## aqueous conversion of [TaF4(OH)(H2O)] (octahedral, singlet) to [TaF4(OH)(H2O)2] (capped trigonal prismatic, singlet), balanced by liquid water
LC-ωPBE-D3(BJ)/SMD//B3LYP-D4 with no outer waters results
remark: not checked against measurements
ΔG⦵ at 25 °C: 32.4 kJ mol⁻¹

## clean Si(001)-2×1, with its top layer of As, reaction N (adatom) + As (top layer) → N (top layer) + As (adatom) (an adatom's exchange into the top layer), 2.36 nm² cell
RPBE//r²SCAN+rVV10 results
remark: not checked against measurements
barrier height with respect to an intermediate: 0.49 eV
activation energy of the reverse reaction: 1.40 eV

## gas-phase dissociative ionization e⁻ + Rh(C5Me5) → Rh⁺ + C5Me5 + 2 e⁻
PBE0-D3(BJ)//ωB97X-D3(BJ) results
remark: not checked against measurements; an atom's spin-orbit lowering may be too small
thermodynamic threshold (T = 0 K): 10.35 eV

## thermal ALD recipe for NiSi2 that doses nickel 2,4-pentanedionate (Ni(acac)2), SiHCl3 and H2 in that order onto the Si-terminated NiSi2(111) substrate, doses: 10 Pa for 2 s then 100 Pa for 10 s then 100 Pa for 10 s, with 5 s purges, acac: acetylacetonate
a mean-field microkinetic model on r²SCAN+rVV10//rev-vdW-DF2 (worse than guessing on published processes) results
remark: this model missed its lab check; the model has no sink for the precursor's carbon, so any that stays limits growth; some by-products' volatility is assumed; saturation is unsure, as dense layers rebuild the surface; no growth of NiSi2, with solid SiO2 favoured; that may be false, as this functional puts deposition too far uphill
net Ni deposition per ALD cycle at 100 °C: 0.00 atoms/nm²
net Si deposition per ALD cycle at 100 °C: 0.00 atoms/nm²